| compound | space group | theory | transverse elastic wave velocity in the polycrystal [km/s] | Debye temperature ΘD from the average sound velocity [K] |
|---|---|---|---|---|
| BaSrMgS2Br2 | Cmcm | PET-MAD-S 1.6 (machine-learned potential) | 2.135 | 233.2 |